Calculated properties

With r2SCAN+rVV10 + harmonic transition-state theory on rescaled rev-vdW-DF2 geometries and vibrations, we obtain for diffusion of N toward the bulk at the stepped Mo(321) surface (the most weakly bound atom of an adsorbed layer of 5.4 N atoms/nm² (3 per cell), with the others left on the surface, from its most stable site on the surface to that up to 2.15 Å deep) (remark: not checked against measurements; a whole plane shifted sideways, so it may depend on the slab's size; the highest saddle may be that of a move along the surface; the saddle leads to a state with another adatom moved) a decimal logarithm of the rate constant k in reciprocal seconds at 200 °C of -7.7, a decimal logarithm of the rate constant k in reciprocal seconds at 300 °C of -4.1 and a decimal logarithm of the rate constant k in reciprocal seconds at 400 °C of -1.5.